{"formula": "ScSeCl", "sg": "Pmmn", "xc": "r2SCAN+D3(BJ)", "formation energy from the elements [eV atom⁻¹]": -2.2}
{"formula": "TiSiC₂", "sg": "P6₃mc", "xc": "AM05", "remark": "doubtful: it includes the strain energy of another functional's geometry", "formation energy from the elements [eV atom⁻¹]": -0.1}
{"formula": "CdGe₂ZnO₄", "sg": "Pm", "xc": "rSCAN", "remark": "doubtful: it includes the strain energy of another functional's geometry", "formation energy from the elements [eV atom⁻¹]": -1.3}
{"formula": "Sn₃STe₃Se₂", "sg": "P1", "xc": "optB86b-vdW", "remark": "doubtful: it includes the strain energy of another functional's geometry", "formation energy from the elements [eV atom⁻¹]": -0.2}